{"formula": "otherwise H-covered Si(001)-2×1", "case": "reaction SiH3Cl(g) → SiH2Cl* + H* (dissociative adsorption) at the two atoms of one dimer (bare Ge and bare Ge), 2.36 nm² cell", "xc": "transition-state theory on r2SCAN+rVV10", "remark": "this method missed its lab check on barriers", "log10 r (r in s⁻¹ per free site), from the gas phase at 1 Torr and 400 °C": 1.8, "log10 r (r in s⁻¹ per free site), from the gas phase at 1 Torr and 600 °C": 1.9, "log10 r (r in s⁻¹ per free site), from the gas phase at 1 Torr and 800 °C": 2.0, "log10 r (r in s⁻¹ per free site), from the gas phase at 1 Torr and 1000 °C": 2.1, "log10 of the rate constant in s⁻¹ from the adsorbed state at 400 °C": 9.8, "log10 of the rate constant in s⁻¹ from the adsorbed state at 600 °C": 10.4}
{"formula": "H-covered Si(001)-2×1 with unrebonded SB steps", "case": "reaction Si2H6(g) + H* → SiH3* + SiH4(g) (exchange with a surface group; the molecule's Si atom gives one of its own H atoms to the leaving group, and takes the surface's) at a surface Si atom at a step's edge, 4.73 nm² cell", "xc": "transition-state theory on RPBE//r2SCAN+rVV10", "remark": "not checked against measurements", "log10 r (r in s⁻¹ per free site), from the gas phase at 1 Torr and 400 °C": -12.8, "log10 r (r in s⁻¹ per free site), from the gas phase at 1 Torr and 600 °C": -9.3, "log10 r (r in s⁻¹ per free site), from the gas phase at 1 Torr and 800 °C": -7.0, "log10 r (r in s⁻¹ per free site), from the gas phase at 1 Torr and 1000 °C": -5.4}
{"formula": "silanol-terminated SiO2(101) in the α-cristobalite structure, αOH = 4.9 OH/nm² (single silanols only)", "case": "reaction O-SiCl3* + H2O → O-SiCl2(OH)* + HCl (co-reactant's ligand exchange; following O-H* + SiCl4 → O-SiCl3* + HCl; the grafted Si is bonded to one O of the surface), 1.63 nm² supercell", "xc": "transition-state theory on rev-vdW-DF2//r2SCAN+rVV10", "remark": "r2SCAN+rVV10 missed its lab check on barriers; a higher saddle may lie on the way", "log10 r (r in s⁻¹ per free site), from the gas phase at 1 Torr and 100 °C": 0.1, "log10 r (r in s⁻¹ per free site), from the gas phase at 1 Torr and 200 °C": 0.1, "log10 r (r in s⁻¹ per free site), from the gas phase at 1 Torr and 300 °C": 0.1, "log10 r (r in s⁻¹ per free site), from the gas phase at 1 Torr and 400 °C": 0.2, "log10 of the rate constant in s⁻¹ from the adsorbed state at 100 °C": 2.5, "log10 of the rate constant in s⁻¹ from the adsorbed state at 200 °C": 4.2}